Calculated properties

vdW-DF-cx gives IrPtGe (space group F-43m) a density of states N(E) averaged over approximately EF ± 0.4 eV of 0.342 states/eV per atom. r2SCAN+SOC gives Ta5Mo3 (space group Pmm2) a density of states N(E) averaged over approximately EF ± 0.4 eV of 0.875 states/eV per atom.